Task: estimate the PBEsol on rescaled r2SCAN geometries result for the V_Al–C complex in cubic AlNi₃ [No. 221] (C next to 6 Ni) (remark: not checked against measurements; run without spin, though r2SCAN would give the crystal moments).
Answer: interstitial C–vacancy binding energy without zero-point correction (positive = attractive) 0.17 eV and energy released when the vacancy captures an interstitial C atom (positive if exothermic, with r²SCAN zero-point correction) 0.18 eV

Task: estimate the r²SCAN result for the V_Si–C complex in orthorhombic Ni₂Si [No. 62] (C next to 6 Ni) (remark: not checked against measurements).
Answer: interstitial C–vacancy binding energy without zero-point correction (positive = attractive) 1.41 eV and E_bind(C_i–vacancy) incl. ZPE (attraction positive) 1.45 eV

Q: What does RPBE on rescaled r2SCAN geometries give for the V_Si–C complex in cubic Ni₃Si [No. 221] (C next to 4 Ni) (remark: not checked against measurements)?
A: The interstitial C–vacancy binding energy without zero-point correction (positive = attractive) is 0.62 eV and the energy released when the vacancy captures an interstitial C atom (positive if exothermic, with r²SCAN zero-point correction) is 0.67 eV.

Task: estimate the PBEsol on rescaled r2SCAN geometries result for the V_Al–C complex in cubic Al₂Pt [No. 225] (C next to 4 Al and 1 Pt, host Pt displaced off the lattice sites) (remark: not checked against measurements; a lower, broken-up form of the interstitial isn't counted).
Answer: interstitial C–vacancy binding energy without zero-point correction (positive = attractive) 1.25 eV and energy released when the vacancy captures an interstitial C atom (positive if exothermic, with r²SCAN zero-point correction) 1.27 eV

Task: estimate the r²SCAN result for C bound to a monovacancy in cubic Rh [No. 225] (C next to 5 Rh) (remark: not checked against measurements).
Answer: interstitial C–vacancy binding energy without zero-point correction (positive = attractive) 0.51 eV and E_bind(C_i–vacancy) incl. ZPE (attraction positive) 0.52 eV

Task: estimate the PBEsol on rescaled r2SCAN geometries result for C bound to a monovacancy in cubic Nb [No. 229] (C next to 6 Nb) (remark: not checked against measurements).
Answer: interstitial C–vacancy binding energy without zero-point correction (positive = attractive) 0.41 eV and energy released when the vacancy captures an interstitial C atom (positive if exothermic, with r²SCAN zero-point correction) 0.41 eV

Task: estimate the r2SCAN+rVV10 on rescaled r2SCAN geometries result for the V_Au–C complex in cubic Al₂Au [No. 225] (C next to 6 Al) (remark: not checked against measurements).
Answer: interstitial C–vacancy binding energy without zero-point correction (positive = attractive) 2.74 eV and energy released when the vacancy captures an interstitial C atom (positive if exothermic, with r²SCAN zero-point correction) 2.79 eV

Q: What does r2SCAN+rVV10 on rescaled r2SCAN geometries give for the V_Ti–C complex in tetragonal Al₃Ti [No. 139] (C next to 4 Al and 1 Ti) (remark: not checked against measurements; a site further from the vacancy may bind it more)?
A: The interstitial C–vacancy binding energy without zero-point correction (positive = attractive) is -0.37 eV and the energy released when the vacancy captures an interstitial C atom (positive if exothermic, with r²SCAN zero-point correction) is -0.36 eV.

Q: What does r²SCAN give for the V_Ru–C complex in cubic RuSi [No. 221] (C next to 2 Si and 3 Ru) (remark: not checked against measurements)?
A: The interstitial C–vacancy binding energy without zero-point correction (positive = attractive) is 1.02 eV and the E_bind(C_i–vacancy) incl. ZPE (attraction positive) is 1.02 eV.

Q: What does PBEsol on rescaled r2SCAN geometries give for the V_Ta–C complex in hexagonal TaN [No. 187] (C next to 1 N, host N displaced off the lattice sites) (remark: not checked against measurements)?
A: The interstitial C–vacancy binding energy without zero-point correction (positive = attractive) is 2.80 eV and the energy released when the vacancy captures an interstitial C atom (positive if exothermic, with r²SCAN zero-point correction) is 2.81 eV.

Task: estimate the r²SCAN result for the V_Cu–C complex in tetragonal Al₂Cu [No. 140] (C next to 5 Al) (remark: not checked against measurements).
Answer: interstitial C–vacancy binding energy without zero-point correction (positive = attractive) 0.41 eV and E_bind(C_i–vacancy) incl. ZPE (attraction positive) 0.41 eV

Q: What does r²SCAN give for C bound to a monovacancy in cubic W [No. 229] (C next to 5 W) (remark: not checked against measurements)?
A: The interstitial C–vacancy binding energy without zero-point correction (positive = attractive) is 2.09 eV and the E_bind(C_i–vacancy) incl. ZPE (attraction positive) is 2.11 eV.

Task: estimate the r2SCAN+rVV10 on rescaled r2SCAN geometries result for C trapped at a vacancy of Ir in IrSi [Pnma] (C next to 3 Si and 1 Ir) (remark: not checked against measurements).
Answer: interstitial C–vacancy binding energy without zero-point correction (positive = attractive) 0.56 eV and energy released when the vacancy captures an interstitial C atom (positive if exothermic, with r²SCAN zero-point correction) 0.55 eV

Q: What does r2SCAN+rVV10 on rescaled r2SCAN geometries give for C trapped at a vacancy in Ti [P63/mmc] (C next to 6 Ti) (remark: not checked against measurements; a site further from the vacancy may bind it more)?
A: The interstitial C–vacancy binding energy without zero-point correction (positive = attractive) is -0.02 eV and the energy released when the vacancy captures an interstitial C atom (positive if exothermic, with r²SCAN zero-point correction) is -0.02 eV.

Task: estimate the r²SCAN result for C bound to a monovacancy in cubic Cu [No. 225] (C next to 5 Cu) (remark: not checked against measurements).
Answer: interstitial C–vacancy binding energy without zero-point correction (positive = attractive) 0.16 eV and E_bind(C_i–vacancy) incl. ZPE (attraction positive) 0.18 eV